Calculated properties

gaseous Fe(CO)3(CNMe), name: tricarbonyl(methyl isocyanide)iron / binary-encounter-Bethe (BEB) theory on G0W0 levels//ωB97X-D3(BJ) (remark: not checked against measurements; a ground state's spin is unsure) / total electron impact ionisation cross-section at 50 eV: 18.2 Å² / total electron impact ionisation cross-section at 70 eV: 20.1 Å² / total electron impact ionisation cross-section at 100 eV: 20.5 Å² / total electron impact ionisation cross-section at 200 eV: 17.6 Å² / total electron impact ionisation cross-section at 500 eV: 11.1 Å² / total electron impact ionisation cross-section at 1000 eV: 6.97 Å²
gaseous Zr(MeCp)2(OMe), name: methoxobis(methylcyclopentadienyl)zirconium / binary-encounter-Bethe (BEB) theory on G0W0 levels//ωB97X-D3(BJ) (remark: not checked against measurements) / total electron impact ionisation cross-section at 50 eV: 39.7 Å² / total electron impact ionisation cross-section at 70 eV: 41.5 Å² / total electron impact ionisation cross-section at 100 eV: 40.0 Å² / total electron impact ionisation cross-section at 200 eV: 31.4 Å² / total electron impact ionisation cross-section at 500 eV: 18.3 Å² / total electron impact ionisation cross-section at 1000 eV: 11.0 Å²
gaseous HfCp(NH2)2, name: diamido(cyclopentadienyl)hafnium / binary-encounter-Bethe (BEB) theory on G0W0 levels//ωB97X-D3(BJ) (remark: not checked against measurements) / total electron impact ionisation cross-section at 50 eV: 23.1 Å² / total electron impact ionisation cross-section at 70 eV: 23.9 Å² / total electron impact ionisation cross-section at 100 eV: 23.0 Å² / total electron impact ionisation cross-section at 200 eV: 18.0 Å² / total electron impact ionisation cross-section at 500 eV: 10.4 Å² / total electron impact ionisation cross-section at 1000 eV: 6.30 Å²
gaseous Zn(dmae), name: (2-dimethylaminoethoxo)zinc / binary-encounter-Bethe (BEB) theory on G0W0 levels//ωB97X-D3(BJ) (remark: not checked against measurements) / total electron impact ionisation cross-section at 50 eV: 16.8 Å² / total electron impact ionisation cross-section at 70 eV: 18.2 Å² / total electron impact ionisation cross-section at 100 eV: 18.1 Å² / total electron impact ionisation cross-section at 200 eV: 15.2 Å² / total electron impact ionisation cross-section at 500 eV: 9.53 Å² / total electron impact ionisation cross-section at 1000 eV: 5.98 Å²